{"compound": "inverse spinel Mn2FeO4", "space_group": "Imma", "method": "r2SCAN", "theoretical E_gap [eV]": 0.00}
{"compound": "BiScB2O6", "space_group": "R-3", "method": "r²SCAN+rVV10", "formation energy from the elements [eV/atom]": -2.68}
{"compound": "OsSi2", "space_group": "Cmce", "method": "r2SCAN", "formation energy from the elements [eV/atom]": -0.48, "experimental value": "formation enthalpy = -24.6 kcal/mol, or -0.356 eV/atom (298 K)"}
{"compound": "AsTeSe4", "space_group": "C2/m", "method": "r²SCAN+D3", "volume per atom [Å3/atom]": 24.9}
{"compound": "MgZnSe2", "space_group": "Pmn21", "system": "neutral Zn vacancy", "method": "r²SCAN+rVV10", "vacancy-induced change in total magnetic moment [μB]": 2}
{"compound": "Ni2CuTe4", "space_group": "Fd-3m", "method": "r2SCAN", "formation energy from the elements [eV/atom]": -0.19}
{"compound": "GaPrBa2S5", "space_group": "Fmmm", "method": "r2SCAN", "remark": "4f levels left out", "theoretical E_gap [eV]": 1.95}
{"compound": "Ba2ZnAs2", "space_group": "Ibam", "system": "neutral Ba vacancy, Ba-rich", "method": "r²SCAN+rVV10", "E_f [eV]": 4.02}